Compound & Symmetry & System & Method & Result & lab value \\
\hline
orthorhombic Na$_{3}$Sb (trisodium antimonide) & Pmm2 & ε_[010] = +1.6%, uniaxial & DFT (r2SCAN) & length of lattice vector a 3.444 Å; unit-cell edge length b 5.498 Å; c-axis lattice parameter 6.021 Å; density ρ 2.778 g cm⁻³; mean nearest-neighbor separation 3.272 Å; shortest Na–X distance (X in the first shell) 3.228 Å & unstrained Na3Sb (P63/mmc): density = 2.69 g/cm³ (X-ray density) \\
tetragonal Li$_{2}$CrF$_{6}$ & P4$_{2}$/mnm & - & DFT (PBEsol) & length of lattice vector a 4.572 Å; c-axis lattice parameter 8.830 Å; density ρ 3.236 g cm⁻³; mean nearest-neighbor separation 1.864 Å & - \\
orthorhombic HfTiMo$_{2}$Si$_{4}$ & Pmm2 & - & DFT (r2SCAN) & length of lattice vector a 3.037 Å; unit-cell edge length b 7.835 Å; c-axis lattice parameter 5.237 Å; density ρ 7.071 g cm⁻³; mean nearest-neighbor separation 2.570 Å & - \\
AgInPCl & P-6m2 & at 2 GPa & DFT (PBE) & length of lattice vector a 4.592 Å; c-axis lattice parameter 5.540 Å; density ρ 4.746 g cm⁻³; mean nearest-neighbor separation 2.651 Å; shortest P–X distance (X in the first shell) 2.651 Å; first-shell P bond distance (max.) 2.770 Å & - \\